Calculated properties

With SevenNet-0 (machine-learned potential), we obtain for Zn3Fe3Nb2Zr4 (space group #12) a bulk modulus of 143 GPa.
Calculations on W substituting for Ti (site 1 of 3) in Ti5Co3 (space group P4/mmm) (1 in 20) with DFT (r2SCAN) yield a density of states within about 0.4 eV of the Fermi level of 0.780 states/eV per atom, a spin polarisation near the Fermi level of 19.41 % and a largest spin moment on one atom of 1.439 μB.
Calculations on a (110) film of Ba5Mg4Ga (about 9 Å thick ({110} on the underlying cubic axes), with Ge for the outermost Ga) with HSEsol yield a density of states within about 0.2 eV of the Fermi level of 0.819 states/eV per atom.
With DFT-PBEsol, we obtain for CoMnGe (space group #194) a volume of 11.8 Å³ per atom.
Calculations on neutral antisite Mg on the La sublattice in CuLaMg4 (space group #189) (54-atom supercell, referenced to the pure elements) with DFT (r2SCAN) yield a formation energy of 1.27 eV.
With AM05, we obtain for Mn substituting for Ir in NiAs-type IrSn (space group P63/mmc) (16.7% Mn) a density of states within about 0.4 eV of the Fermi level of 0.541 states/eV per atom, a spin polarisation near the Fermi level of -22.09 %, a net spin moment of the cell of 3.405 μB and a largest spin moment on one atom of 3.259 μB.
Calculations on a neutral Zn vacancy (site 1 of 3) in Mg2Zn3S4Se (space group Imm2) (30-atom cell) with HISS yield a calculated widest gap near the Fermi level of 2.543 eV, a calculated gap between filled and empty levels of 0.000 eV, a net spin moment of the cell of 2 μB and a largest spin moment on one atom of 0.425 μB.
Calculations on a (110)-oriented film of AlCuNiTi (≈8-Å-thick layer) with HSEsol yield a density of states within about 0.2 eV of the Fermi level of 0.364 states/eV per atom.
With DFT (LDA), we obtain for PtRh2Fe (space group #119) a magnetic moment of 0.82 μB per atom.
With MVS, we obtain for the (101) surface of TiHg (space group P4/mmm) (14.4 Å film) a density of states within about 0.2 eV of the Fermi level of 0.708 states/eV per atom, a spin polarisation near the Fermi level of 14.45 % and a largest spin moment on one atom of 1.077 μB.
With r2SCAN+D3(BJ)-ATM, we obtain for NaO (space group #64) a calculated band gap of 3.17 eV.
With DFT (r2SCAN), we obtain for NiIr3 (space group #187) a volume of 13.5 Å³ per atom.
With DFT (r2SCAN), we obtain for Y-site La in NiRuY2 (space group #123) (sublattice concentration 1/16) a lattice constant a of 3.407 Å, a lattice constant c of 6.727 Å, a mean distance from the doped site to its 8 nearest neighbours of 2.966 Å and a change in volume per atom of 0.860 %.
Calculations on the (001) surface of bct Sn (space group I4/mmm) (21.9 Å film) with optB86b-vdW yield a work function of 4.15 eV. In experiments on Sn (phase not stated), the work function is 4.4 eV (value at 0 K).
Calculations on the (010) facet of HfCu2Ba2S5 (space group #12) (3.9 Å thick film) with HISS yield an electron affinity of 2.41 eV.
With hybrid DFT (HSE06), we obtain for Sn substituting for Ti in TiS (space group P63/mmc) (1 in 18) a density of states within about 0.4 eV of the Fermi level of 0.427 states/eV per atom.